{"compound": "baddeleyite (ZrO2)", "system": "Ge-vacancy pair (Ge_Zr–Vac_O), charge -1, spin 1/2, on the O site with 3 Zr at a mean 2.09 Å, about C1 symmetry, nucleus: O with 3 Zr at 2.08 to 2.16 Å, 2.97 Å from the atom with the most spin", "method": "DD-PBE0 on HSE06 geometries", "¹⁷O isotropic hyperfine coupling constant [MHz]": -8.27, "axial component of the ¹⁷O hyperfine tensor, (A∥ − A_iso)/2 [MHz]": -1.22, "¹⁷O nuclear quadrupole coupling e²Qq/h [MHz]": 1.94, "local spin population from Voronoi analysis [electrons]": 0.017}
{"compound": "m-HfO2", "system": "Sn-Cu pair (Sn_Hf–Cu_i), charge +2, spin 1/2, about C1 symmetry, nucleus: O with 1 Cu at 1.91 Å and 3 Hf at 2.15 to 2.21 Å, 1.91 Å from the atom with the most spin", "method": "HSE06", "¹⁷O isotropic hyperfine coupling constant [MHz]": -39.5, "axial component of the ¹⁷O hyperfine tensor, (A∥ − A_iso)/2 [MHz]": -16.3, "¹⁷O nuclear quadrupole coupling e²Qq/h [MHz]": -3.24, "asymmetry parameter η": 0.88, "local spin population from Voronoi analysis [electrons]": 0.090, "PAW-sphere s spin population of the atom [electrons]": 0.005}
{"compound": "HfZrO4", "space_group": "No. 7", "system": "Y substituting for Hf (Y_Hf), polar orthorhombic phase, Hf and Zr in alternate (001) planes, charge +1, spin 1, about C1 symmetry, nucleus: O with 2 Hf at 2.06 to 2.12 Å and 1 Zr at 2.19 Å, 2.72 Å from the atom with the most spin", "method": "PBEsol on HSE06 geometries", "remark": "a lower, rearranged state exists; the defect's images may have set the spin's place", "¹⁷O isotropic hyperfine coupling constant [MHz]": -2.15, "axial component of the ¹⁷O hyperfine tensor, (A∥ − A_iso)/2 [MHz]": -5.19, "¹⁷O nuclear quadrupole coupling e²Qq/h [MHz]": 0.80, "local spin population from Voronoi analysis [electrons]": 0.067}
{"compound": "alpha-Al2O3", "space_group": "R-3c", "system": "Zn on Al's site next to Zn on Al's site, charge +1, spin 3/2, about C1 symmetry, nucleus: O with 3 Al at 1.85 to 1.97 Å and 1 Zn at 2.07 Å, 2.69 Å from the atom with the most spin", "method": "PBEsol on HSE06 geometries", "remark": "the ground state is unsure", "¹⁷O isotropic hyperfine coupling constant [MHz]": -5.25, "axial component of the ¹⁷O hyperfine tensor, (A∥ − A_iso)/2 [MHz]": -9.25, "¹⁷O nuclear quadrupole coupling e²Qq/h [MHz]": -3.08, "local spin population from Voronoi analysis [electrons]": 0.180}
{"compound": "tetragonal SrTiO3", "system": "Co substituting for Ti (Co_Ti), charge +1, spin 1, about C1 symmetry, nucleus: O with 1 Ti at 1.88 Å, 1 Co at 1.99 Å and 3 Sr at 2.68 to 2.77 Å, 1.99 Å from the atom with the most spin", "method": "DD-PBE0 on HSE06 geometries", "remark": "a lower, rearranged state exists; some of the distortion may be the host's own", "¹⁷O isotropic hyperfine coupling constant [MHz]": -3.37, "axial component of the ¹⁷O hyperfine tensor, (A∥ − A_iso)/2 [MHz]": 0.58, "¹⁷O nuclear quadrupole coupling e²Qq/h [MHz]": -4.77, "local spin population from Voronoi analysis [electrons]": -0.020}
{"compound": "monoclinic Ga2O3", "system": "Pd substituting for Ga (Pd_Ga), charge 0, spin 1/2, on the Ga site with 6 O at a mean 2.00 Å, about C1 symmetry, nucleus: O with 3 Ga at 1.88 to 2.13 Å and 1 Pd at 2.00 Å, 2.0 Å from the atom with the most spin", "method": "r²SCAN on HSE06 geometries", "remark": "in a test radical the isotropic part was over 25% off the all-electron value", "¹⁷O isotropic hyperfine coupling constant [MHz]": -11.6, "axial component of the ¹⁷O hyperfine tensor, (A∥ − A_iso)/2 [MHz]": -2.13}
{"compound": "alpha-quartz SiO2", "space_group": "No. 154", "system": "B-Li pair (B_Si–Li_i), charge +1, spin 1/2, about C1 symmetry, nucleus: O with 1 Si at 1.67 Å and 1 Li at 1.90 Å, with the most spin", "method": "DD-PBE0 on HSE06 geometries", "¹⁷O isotropic hyperfine coupling constant [MHz]": -55.7, "axial component of the ¹⁷O hyperfine tensor, (A∥ − A_iso)/2 [MHz]": -137, "¹⁷O nuclear quadrupole coupling e²Qq/h [MHz]": -16.0, "local spin population from Voronoi analysis [electrons]": 0.936}
{"compound": "C-type Y2O3", "system": "F-vacancy pair (F_O–Vac_Y), charge -1, spin 1/2, on the Y site with 6 O at a mean 2.28 Å, about C1 symmetry, nucleus: O with 4 Y at 2.27 to 2.37 Å, 2.76 Å from the atom with the most spin", "method": "r²SCAN on HSE06 geometries", "remark": "this charge is never the stable one; in a test radical the isotropic part was over 25% off the all-electron value", "¹⁷O isotropic hyperfine coupling constant [MHz]": -9.39, "axial component of the ¹⁷O hyperfine tensor, (A∥ − A_iso)/2 [MHz]": -10.5}